Calculated properties

Calculations on a surface O atom (bonded to 3 In, and to Ga of the adsorbate; 0.4 Å below the adsorbate-free surface's top heavy atom) beside the adsorbed product of the step O-H* + GaEt3 → O-GaEt2* + C2H6 on bixbyite-phase In2O3(111) after hydroxylation, with 3.4 OH/nm² in bridging positions (adsorbed at an areal density of 0.56/nm²) with r²SCAN ΔSCF on r²SCAN+rVV10 geometries (remark: its lab check passed, but had no case like this; the product may have lower forms) yield an O 1s binding energy (referenced to the vacuum level of the adsorbate-free surface, calibrated to one measured line) of 534.12 eV, an O 1s CLS relative to the substrate component of 0.25 eV, an initial-state contribution to the substrate-referenced oxygen 1s binding-energy shift of 0.11 eV and a final-state term of ΔEB(O 1s) relative to the substrate peak of 0.14 eV.

With r²SCAN+rVV10, we obtain for the reaction Y* + 3 CH3OH(g) → Y vacancy holding 3 H + Y(OCH3)3(g) at a top Y atom (originally bonded to 5 O) on clean (111) surface of bixbyite Y2O3 (in-plane supercell area: 1.94 nm2) (remark: this method missed its lab check on which materials etch) an overall reaction energy per atom removed of 1.50 eV.

With r²SCAN+rVV10, we obtain for the band of the rock of CH3 bonded to C (mixed with the rock of CH2 bonded to C and O; the 3rd highest in wavenumber of 3 such; one mode per cell) at the reacting site after the step O-H* + SiMe3(OEt) → O-SiMe2(OEt)* + CH4 on alpha-cristobalite SiO2 (101) surface carrying 4.9 × 10¹⁴ single silanols/cm² (slab model with a cell area of 1.6 nm²) (remark: such values missed their lab check in r2SCAN+rVV10; the product may have lower forms) a vibrational frequency in the harmonic approximation of 820 cm-1 and a harmonic vibrational frequency upon H-to-D isotopic substitution of 599 cm-1.

Calculations on an O atom (bonded to 1 In and 2 Ga; 2.50 Å from the defect) at an O vacancy (charge +2; the missing O was bonded to 3 Ga; nearest metals Ga at 1.9 Å, Ga at 2.2 Å, Ga at 2.8 Å, Ga at 3.0 Å and Ga at 3.3 Å) in non-crystalline In-Ga oxide of metal composition In:Ga = 1:5 with HSE06 on r²SCAN geometries (remark: such values missed their lab check; a learned potential made the glass; includes a lasting rearrangement of the glass; the sign means little, as η is near 1) yield a ¹⁷O quadrupolar coupling constant C_Q of -4.50 MHz.

With HSE06 on r²SCAN geometries, we obtain for an H atom (of a hydroxyl; nearest O at 0.985 and 1.80 Å; its O has Zn at 1.94 Å (which has 4 O), Zn at 2.07 Å (4 O), In at 2.30 Å (6 O)) at an O vacancy holding two H (charge +2; as one H on metal and a hydroxyl; the missing O was bonded to 2 In and 2 Zn; nearest metals Zn at 1.9 Å, In at 2.2 Å, In at 2.5 Å, Zn at 2.6 Å and Ga at 3.3 Å) in a-In–Ga–Zn–O with cation ratio In:Ga:Zn = 1:1:2 (remark: such values missed their lab check, which had only other elements; a learned potential made the glass) a quadrupolar coupling C_Q(²H) of 0.237 MHz and an asymmetry parameter η of the electric field gradient tensor of 0.05.

With HSE06 on r²SCAN geometries, we obtain for an O atom (bonded to 1 In and 3 Zn; 2.84 Å from the defect) at interstitial H (charge +1; as a hydroxyl; nearest metals Zn at 2.2 Å, Zn at 2.4 Å, Zn at 2.5 Å, Zn at 2.6 Å and Zn at 3.0 Å) in non-crystalline In-Zn oxide of metal composition In:Zn = 1:5 (remark: such values missed their lab check; a learned potential made the glass; includes a lasting rearrangement of the glass) a ¹⁷O quadrupolar coupling constant C_Q of -1.81 MHz.

With HSE, we obtain for a vacancy on the carbon sublattice (VC) in 3C-SiC (M_tot = 0 μ_B at q = +2, M_tot = 1 μ_B at q = +1) (remark: from an extrapolated curve; such values missed their lab check) a Franck–Condon shift dFC in charge state +1, from the geometry of charge state +2 of 0.51 eV and a dimensionless Huang–Rhys coupling constant S for the defect relaxing in charge state +1 from its charge +2 geometry of 12.

With r²SCAN, we obtain for an O atom (bonded to 4 Zn; 3.21 Å from the defect) at interstitial H (charge -1; as a hydroxyl; nearest metals Zn at 2.5 Å, Zn at 2.6 Å, Zn at 3.0 Å, Ga at 3.0 Å and Zn at 3.2 Å) in non-crystalline Ga-Zn oxide of metal composition Ga:Zn = 1:1 (remark: not checked against measurements; a learned potential made the glass; metals trap two of the electrons; without the cell's charged background, about 0.2 eV higher per unit of positive charge; with the core hole its sign may differ) an O 1s binding energy shift without final-state effects, relative to the O average in the defect-free film of -0.64 eV and a ΔEB(O 1s, initial state) with respect to the same site in the defect-free cell of -0.27 eV.

With HSE, we obtain for silicon at the germanium position (SiGe) in ordered GeSe0.25S0.75 [P-1, #2] (ordered alloy, Wyckoff position 2i, coordinated by 3 S at an average distance of 2.44 Å) (remark: a charge may not be stable) a highest thermodynamically stable charge state of 2 e.

With r²SCAN on HSE06 geometries, we obtain for a calcium–hafnium defect pair (CaGa–HfGa) in monoclinic Ga2O3 (charge state +1, total spin 1/2, Ga sites with CN = 6 (avg. Ga–O 2.00 Å) and CN = 6 (avg. 2.00 Å), point group ≈ C1) an integrated spin density summed over all Ca sites of 0.00 electrons, an integrated spin density summed over all Ga sites of -0.02 electrons, an integrated spin density summed over all Hf sites of 0.00 electrons and an integrated spin density summed over all O sites of 1.02 electrons.

Calculations on the reaction F* + H* → HF(g) (recombinative desorption) at neighbouring atoms of two dimers in one row (Si-F and Ge-H) on otherwise clean Si(001)-2×1 (computational cell spanning 2.36 nm^2) with HSE06-D3(BJ)//r²SCAN+rVV10 (remark: r2SCAN+rVV10 missed its lab check on barriers; the reference surface relaxed to a lower form) yield an Ea of 2.50 eV, an activation barrier for the reverse reaction, starting from the adsorbed products of 0.24 eV and an overall Ea (max. rise from any state to a later state, incl. desorption) of 2.50 eV.

Calculations on the reaction N-H* + InMe3 → N-InMe2* + CH4 (first ligand exchange) on GaN(10-10) passivated with one NH2 group per top-layer Ga and one H atom per top-layer N (computational cell spanning 0.99 nm^2) with r²SCAN+rVV10 yield a highest occupied level of the slab relative to the vacuum level before the reaction of -5.08 eV, a lowest unoccupied orbital energy of the unreacted slab on the vacuum scale of -2.52 eV and a change in outward dipole moment per cell from the initial surface to the transition state of -0.48 e Å.

With r²SCAN+rVV10//rev-vdW-DF2, we obtain for the reaction Al(CH3CH(CH2)CH3)Cl* → Al(CH3CH(CH2)CH3)* + Cl* on Al/Cu-terminated θ-CuAl2(101) (remark: this method puts whole depositions too far uphill) a reaction energy E_rxn, non-interacting separate adsorbates of -0.17 eV.

Calculations on the gas-phase dissociation NiMe2(cod)⁻ → NiMe(cod)⁻ (rearranged) + CH3 (cod: 1,5-cyclooctadiene) with ωB97M-V//ωB97X-D3(BJ) (remark: not checked against measurements; the double hybrid and the other functionals disagree) yield an E_diss at 0 K of 2.11 eV.

Calculations on indium interstitial near the heterointerface of an amorphous Al2O3 film on amorphous InGa3Zn2O8 (4.9 Å deep in the amorphous Al2O3 measured from interface #2, number of O bonds 5 for charge +3 e and 2 for charge +1 e) with HSE (remark: one site in one model; one charge is only metastable; includes a wider rearrangement of the stack; the defect moves or rebonds away from this site; this method missed its lab check; includes rebonding) yield a vertical defect level above the valence band edge of amorphous InGa3Zn2O8, charge state +1 to +2 of 1.33 eV, a relaxation energy after the vertical transition from charge +1 to +2 of 1.60 eV and a configuration coordinate displacement ΔQ for the +2/+1 transition of 5.5 amu^½ Å.

Calculations on a C atom (in C12H33N4Zr; bonded to 2 H, N and C; one of 4 alike) of reacted Zr(NEtMe)4 (turned into C12H33N4Zr (with H from the slab, on Ga and O)) on amorphous InGaZnO4 surface with OH at an areal density of 6.9 nm⁻² (adsorbed at an areal density of 0.43/nm²) with HSE06 ΔSCF on r²SCAN+rVV10 geometries (remark: not checked against measurements; one small patch, and a learned potential made the glass; the surface is metastable, as it has a lower form; other products may be lower) yield a ΔEB(C 1s) relative to gas-phase tetrakis(ethylmethylamino)zirconium (C bonded to 2 H, N and C) of -0.50 eV.